First-principles data

wurtzite-structure Al0.83Sc0.17N with 2.08% of its cation sites occupied by La, 0 GPa, Al39Sc8LaN48 quasirandom supercell, single configuration, one polar domain | r2SCAN+rVV10 (remark: this method missed its lab check) | d33: 10.7 pm/V | d31: -4.1 pm/V | d15: -3.6 pm/V | d33,f (clamped film, along c): 6.99 pm/V
gas-phase dissociative ionization e⁻ + 4-NCC6H4NH2 → C6H6N⁺ (SMILES Nc1cc[c]cc1) + CN + 2 e⁻, parent molecule: 4-aminobenzonitrile | PBE0-D3(BJ)//ωB97X-D3(BJ) | thermochemical threshold at 0 K: 13.58 eV
cubic Mo [Im-3m, cubic], under uniaxial tension along [221], all other stress components relaxed | DFT-r2SCAN (remark: past the first instability in r2SCAN) | dilatation at 22.5% applied strain in tension: 8.9 % | dilatation at 25% applied strain in tension: 9.8 % | dilatation at 27.5% applied strain in tension: 10.4 %
clean (100)-oriented TiN surface, tricarbonyl(trimethylenemethane)ruthenium adsorbed on a full inhibitor layer of acetylacetone (enol) (bound by Hacac → C5H7O2* + ½ H2; 3.4 per nm²), less one molecule per cell,, surface cell area 1.78 nm² | transition-state theory on optB88-vdW//r2SCAN+rVV10 (remark: not checked against measurements; its electronic state is in doubt; with estimated vibrations) | log10 k_des (k_des in s⁻¹) for desorption of the intact molecule at 150 °C: 12.9